PBE+D3(BJ) gives a sheet of In6Se5S (space group Cm) (1 layer) a heat of formation of -0.43 eV/atom.
WC gives the point defect Pb$_\text{In}$ in zinc-blende indium antimonide (1 in 16) (remark: doubtful: it includes the strain energy of another functional's geometry) a substitution energy of 0.92 eV.
GGA-PBEsol gives the (010) surface of HfTa2NbC4 (space group C2/m) (4.8 Å film) a calculated energy band gap of 0.00 eV.
GGA-PBEsol gives the point defect Si$_\text{P}$ (next to 3 Al and 1 Ga) in ordered Ga$_{0.5}$Al$_{0.5}$P (space group P3m1) (1 in 18) (remark: doubtful) a net spin magnetic moment per cell of 0.474 μB and a maximum atom-resolved spin moment of 0.056 μB.
PBE0@PBE predicts that the (010) surface plane of tantalum pentoxide (Ta$_2$O$_5$) (space group Cmmm) (6.5 Å film) has a conduction band minimum below the vacuum level of 2.77 eV. As measured, Ta2O5 (phase not stated) has an electron affinity of 3.3 eV.
rev-vdW-DF2 predicts that a 2D form of ReAg$_2$Cl$_6$ (space group R-3) (2 layers) has a conduction band minimum below the vacuum level of 5.68 eV.
PBE0 predicts that P substituting for As in LuAsO4 (space group I41/amd) (1 in 8) has a calculated widest band gap in the vicinity of the Fermi level of 6.654 eV and a calculated HOMO-LUMO gap of 6.654 eV.
r2SCAN+D3(BJ)-ATM predicts that the point defect Ta$_\text{Nb}$ (site 4 of 4) in ordered NbS$_{1.5}$Se$_{0.5}$ (space group P3m1) (25% Ta) (remark: doubtful) has a density of states within about 0.4 eV of the Fermi energy of 0.646 states/eV per atom.
PBE+D3(BJ) gives P substituting for Te (site 4 of 4) in WMoTe4 (space group P21/m) (12.5% P) a density of states within about 0.4 eV of the Fermi energy of 0.386 states/eV per atom.
r²SCAN gives the point defect Al$_\text{Si}$ in ZnSiSb$_2$ (space group R3m) (1 in 13) a density of states within about 0.4 eV of the Fermi energy of 0.182 states/eV per atom.
HSE gives a sheet of MnCrAl2O4Cl4 (space group Fmm2) (2 layers) (remark: doubtful) an E$_{vac}$ − E$_{VBM}$ of 7.93 eV.
GGA-PBEsol predicts that the (010) surface of Cu2GeSe3 (space group Cc) (5.9 Å film) has a WF of 5.34 eV.
r²SCAN predicts that a neutral Sn vacancy (site 1 of 2) in PdAuSn8 (space group C2) (30-atom cell) has a density of states within about 0.4 eV of the Fermi energy of 0.412 states/eV per atom.
MEAM (force field) predicts that hcp palladium (0001) (space group P6$_3$/mmc) (18.5 Å film) has an E$_{surf}$ of 1.38 J/m². In the lab, Pd (fcc, Fm-3m) shows a mean surface energy of 2.1 J/m².
GGA-PBE gives the point defect Lu$_\text{Y}$ in MgY$_2$Ge$_2$ (space group P4/mbm) (1 in 12) a density of states within about 0.4 eV of the Fermi energy of 0.318 states/eV per atom.
DFT-LDA gives the point defect In$_\text{Sn}$ in ordered Sn$_{0.5}$Ge$_{0.5}$ (space group F-43m) (1 in 16) (remark: doubtful) a density of states within about 0.4 eV of the Fermi energy of 0.120 states/eV per atom.
PBE0@PBE gives the (100) surface of GaAl2P2N (space group Imm2) (7.2 Å film) a conduction band minimum below the vacuum level of 3.87 eV.
rev-vdW-DF2 predicts that a sheet of H2NiO2 (space group P-3m1) (3 layers) has a CBM effective mass of 0.80 mₑ.
PBEsol+SOC predicts that NbW (010) (space group Cmmm) (6.8 Å film) has a calculated energy band gap of 0.00 eV.
r2SCAN+D3(BJ) predicts that a 2D form of HfPtSe$_3$Te (space group Pm) (1 layer) (remark: doubtful) has a conduction band minimum below the vacuum level of 4.89 eV.
HSE06@PBE predicts that CsBSe$_3$ (001) (space group P2$_1$/c) (12.2 Å film) has a calculated E$_g$ (direct) of 2.562 eV.
GGA-PBEsol gives AlGa$_2$B$_3$N$_6$ (space group Cm) (remark: doubtful) a CBM effective mass of 0.43 mₑ.
DFT-LDA gives Sn$_3$PbSeS$_3$ (space group P4/mmm) a bulk modulus of 65 GPa.
HSE06@PBE predicts that SrZnNF (100) (space group P4/nmm) (5.5 Å film) has a calculated energy band gap of 1.74 eV.